Computed values

formula & case & functional & result \\
\hline
gaseous AlMe2(NC4H8)⁺ & doublet, cation of: dimethyl(pyrrolidino)aluminium & ωB97X-D3(BJ) & Al(center)–C(ligand) distance 1.921 Å; R_Al–N 1.948 Å; C–Al–C angle 140 deg; angle C-Al-N 110 deg \\
gas-phase reaction AlH(CH₃)₂ + CH₃CH₂OH → AlH(CH₃CH₂O)(CH₃) + CH₄ & - & ωB97X-D3(BJ) & length of the reacting Al–C bond in the first reactant 1.95 Å; Mayer bond order of the first reactant's reacting aluminum–carbon bond 1.06; Hirshfeld partial charge on the Al atom of the first reactant 0.55 e; length of the hydrogen–oxygen bond that reacts in the second reactant 0.96 Å; Mayer bond index for the H-O bond that reacts in the second reactant 0.98 \\
gas-phase TS for protolytic formation of AlHCl₂ from AlH(CH₃)Cl and HCl with release of CH₄ & singlet path & ωB97X-D3(BJ) & length of the Al-C bond being cleaved 2.02 Å; Al–C Mayer BO (bond being broken) 0.84; length of the H-Cl bond being cleaved 1.43 Å; H–Cl Mayer BO (bond being broken) 0.62; interatomic distance R(Al-Cl) of the incipient bond 2.41 Å; MBO of the forming Al–Cl bond 0.52 \\